Calculated properties

With r2SCAN meta-GGA, we obtain for CaFeCoAs2 [I-4m2] a shear modulus of elasticity of 29.7 GPa, an E-modulus of 76.9 GPa, a Poisson's ratio σ of 0.30, a calculated density of 5.74 g cm⁻³, a bulk modulus of 56.8 GPa and a universal anisotropy of 1.5. Calculations on TbAl2Ge2 [P-3m1] with r2SCAN meta-GGA yield a shear modulus of elasticity of 40.7 GPa, an E-modulus of 104 GPa, a Poisson's ratio σ of 0.28, a calculated density of 5.74 g cm⁻³, a bulk modulus of 79.1 GPa and a universal anisotropy of 1.1. Calculations on LaAuSnTe₃ [No. 11] with r2SCAN+rVV10 yield a shear modulus of elasticity of 18.7 GPa, an E-modulus of 48.5 GPa, a Poisson's ratio σ of 0.30, a calculated density of 7.44 g cm⁻³, a bulk modulus of 37.3 GPa and a universal anisotropy of 1.8. With r2SCAN+U, we obtain for CaTiF₅ [No. 15] a shear modulus of elasticity of 30.8 GPa, an E-modulus of 81.7 GPa, a Poisson's ratio σ of 0.32, a calculated density of 2.90 g cm⁻³, a bulk modulus of 77.3 GPa and a universal anisotropy of 5.1.